DFT results

CHGNet 0.3.0 (machine-learned potential) gives TaSiC<sub>2</sub> (Pm, no. 6) (-0.75% strain applied along the [001] axis) a strain energy per atom of 0.074 meV/atom and a tension-positive uniaxial stress of -0.507 GPa. PET-OMAD-S (machine-learned potential) gives Ba<sub>2</sub>SnTiO<sub>6</sub> (Fm-3m, no. 225) (+2% isotropic strain within the (001) plane) a mean atomic volume of 14 Å3/atom. PBEsol gives ZrSi<sub>4</sub>C<sub>3</sub>Ge<sub>2</sub> (P3m1, no. 156) (remark: doubtful) a DOS within ~0.2 eV of E<sub>F</sub> of 0.285 states/eV per atom. PBE0 gives LiBaP (P-6m2, no. 187) (in the LiBaAs lattice) a computed electronic band gap of 2.0 eV.